DFT results

crystal & space group & case & theory & remark & result \\
\hline
the reaction Pt(CH3)3(Cp)* → Pt(CH2)(CH3)2(Cp)* + H* on Pt(111) & - & - & RPBE//rev-vdW-DF2 & - & saddle-point energy with respect to the gaseous reactant 1.04 eV \\
hydroxylated α-Al2O3(0001), with 5.1 terminal OH and 5.1 bridging OH per nm² & - & etch step *Al + *OH + HCl(g) → *Al-Cl + H2O(g) (HCl turning OH into H2O), 1.37 nm² cell & rev-vdW-DF2//r2SCAN+rVV10 & not checked against measurements; a barrierless path may exist; a higher saddle may lie on the way; the saddle covers only a later part of the step & energy barrier measured from the path's initial state 0.05 eV; ΔE$_{TS}$ vs. isolated reactants -0.69 eV; overall activation barrier including desorption (largest uphill energy difference from any state to a later one) 0.78 eV \\
the aqueous cleavage of the Ta-O bond of TaO(OH)2-OTaO(OH)2 (a cluster model of Ta2O5) by acid hydrolysis with H3O⁺ & - & 6 further explicit waters, etchant at 1 mol/L, hydrolysis & ωB97M-V/SMD//B3LYP-D4 & this method missed its lab check; includes the metal's uptake of water; the metal may hold too few waters; forms with a further bridge, which can be much lower, were left out & ZPE-uncorrected electronic energy of the Ta–O scission saddle point relative to the separated-reactant limit -129.7 kJ mol⁻¹; electronic energy of the exit-channel complex relative to the separated-reactant asymptote -162.9 kJ mol⁻¹ \\
H$_{2}$O$_{2}$/β-Si$_{3}$N$_{4}$(0001) adsorption system, bare surface & - & coverage 0.67 per nm², reacted: split into 2 × OH (on Si), 1 O-O bond opened & rev-vdW-DF2//r2SCAN+rVV10 & not checked against measurements; the surface is metastable, as it has a lower form; other products may be lower & adsorption energy with surface reaction, referenced to the gas-phase molecule (exothermic negative) -6.20 eV \\
amorphous In-Zn oxide (In:Zn = 1:2) & - & O atom (bonded to 4 In; 2.75 Å from the defect) at interstitial H (charge -1; as a hydroxyl; nearest metals Zn at 2.3 Å, Zn at 2.5 Å, In at 2.6 Å, In at 2.6 Å and In at 2.8 Å) & r2SCAN meta-GGA & not checked against measurements; a learned potential made the glass; it may ionize in a larger cell; metals trap two of the electrons, and in HSE06 such forms are almost never as stable as charge +1; includes a lasting rearrangement of the glass; without the cell's charged background, about 0.2 eV higher per unit of positive charge; with the core hole its sign may differ & O 1s binding energy shift without final-state effects, relative to the O average in the defect-free film -0.01 eV; initial-state chemical shift of the O 1s XPS binding energy from the same atom's defect-free value 0.04 eV \\
wurtzite ZnO & - & Os incorporated on the Zn sublattice ($\mathrm{Os_{Zn}}$), most stable geometry for each charge state & DD-r2SCAN & the spin is unsure; not checked against measurements & (2+/+) CTL above the VBM 2.63 eV; dε(+2/+1)/dP, referenced to the VBM -15 meV/GPa; linear pressure coefficient of E$_{CBM}$ − ε(+2/+1) 30 meV/GPa \\
h-BN & #194 & O-vacancy pair ($\mathrm{O_{N}}$–$\mathrm{Va_{B}}$), at the measured lattice, charge 0, C2v symmetry, atom: the defect's O, with 2 B as neighbours & r2SCAN meta-GGA & - & B-O-B angle 124 ° \\
otherwise H-covered 4H-SiC(000-1) with bilayer steps & - & reaction CH3Cl(g) → CH3* + Cl* (dissociative adsorption) at two neighbouring atoms of a step's edge (bare Si and bare Si), 2.62 nm² cell & r2SCAN+rVV10 & - & C–Si distance for the bond formed in the reaction, in the product 1.89 Å; Cl–Si distance for the bond formed in the reaction, in the product 2.12 Å \\
α-Ga2O3 (R-3c) with F on 4.17% of the O sites (2.6×10²¹ cm⁻³) & - & periodic array of neutral dopants, at the undoped r2SCAN lattice, no spin-orbit coupling & LAK on r2SCAN geometries & not checked against measurements & VBM shift upon doping, with host-core alignment -0.076 eV; VBM spectral weight 91 %; F contribution to the valence band maximum 0.2 %; conduction-band shift ΔE$_{c}$ relative to the undoped crystal, aligned at the host cores -0.206 eV; band-unfolding weight of the CBM state 99 %; fraction of the conduction band edge state on fluorine 1.0 % \\
N-doped Pca2₁ HfO$_{2}$ with N substituting on 3.12% of the anion sublattice and compensating O vacancies on 1.56% of O sites & - & (111)-oriented film under -2% in-plane biaxial strain, Hf$_{32}$O$_{61}$N$_{2}$ cell, homogeneous switching through the tetragonal structure & r2SCAN+rVV10 & the tetragonal structure is distorted & volume per cation site at the transition state 32.98 Å³; calculated E$_{gap}$ (at the transition state) 4.1 eV \\
bare NiSi (010) substrate (Pnma axes, b < a, c) & - & surface Ni atom (bonded to 4 Si, and to Br and Ti of the adsorbate; 0.3 Å above the adsorbate-free surface's top heavy atom; one of 2 alike) beside reacted TiBr4 (split into Br3Ti (on Ni and Si) and Br (on Si)), coverage 0.89 × 10¹⁴ cm⁻² & PBEsol ΔSCF on r2SCAN+rVV10 geometries & its lab check passed, but had no case like this; the thin slab distorts; the surface is metastable, as it has a lower form; its calibration, in a metal, may not carry over; other products may be lower & binding energy of the Ni 2p3/2 photoemission line (zero at the Fermi level, calibrated using one measured line) 852.75 eV \\
interstitial Ga near the interface of amorphous HfO2 on amorphous In3GaZn2O8 & - & 2.6 Å into the amorphous In3GaZn2O8 from interface 2, bonded to 4 O at charge +3, Fermi level at the VBM of amorphous In3GaZn2O8, against α-Ga & HISS & one site in one model; includes a wider rearrangement of the stack; a hybrid's energy for a metal is a doubtful reference; not checked against measurements & formation energy for a defect charge of +3 -9.32 eV \\
amorphous In-Zn-O with In:Zn = 2:1 & - & In atom (with a share of the trapped electrons; neighbours O at 2.07, 2.16, 2.23 and 2.24 Å; nearest metal In at 2.91 Å; 1.88 Å from the defect) at an O vacancy with one H 2.5 Å away (charge -1; as H on metal; the missing O was bonded to 4 In; the metals nearest to the vacant site are In at 1.6 Å, In at 1.9 Å, In at 2.4 Å, In at 2.6 Å and Zn at 3.6 Å) & r2SCAN meta-GGA & a learned potential made the glass; it may ionize in a larger cell; metals trap two of the electrons, and in HSE06 such forms are almost never as stable as charge +1 & gain ΔN$_{s}$ in sphere-integrated s-state occupation, referenced to the same atom in the defect-free system 0.09 \\
P42/nmc-phase HfO$_{2}$ whose cation sites are 12.5% Al and whose O sites are 3.12% vacant, the vacancies compensating the dopant & - & ε$_{xx}$ = ε$_{yy}$ = 0% referred to the polar phase's (111) plane, this phase's own lowest-energy orientation, one SQS realization, Hf$_{28}$Al$_{4}$O$_{62}$ & HSE06 on r2SCAN+rVV10 geometries & not checked against measurements; a more distorted form of the stress-free polar phase is lower; the tetragonal cell is distorted, and is tetragonal only on average & offset of the highest occupied level from that of the polar Pca2_1 film, aligned at the anions -0.01 eV; ΔE$_{CBM}$ vs polar Pca21 film (anion alignment) 0.39 eV \\
Al$_{2}$MgO$_{4}$ spinel & #227 & Pd incorporated on the Mg sublattice ($\mathrm{Pd_{Mg}}$) & HSE06 hybrid DFT & - & lowest stable charge state q -2 e \\
reactant-side complex (gas-phase ligand exchange, Zr(CH$_{3}$)$_{3}$Cl + Al(CH$_{3}$)$_{3}$ → Zr(CH$_{3}$)$_{4}$ + Al(CH$_{3}$)$_{2}$Cl) & - & S = 0 & PBE0-D3(BJ)//ωB97X-D3(BJ) & not checked against measurements & H − H(separated reactants) at 298 K -75.5 kJ mol⁻¹ \\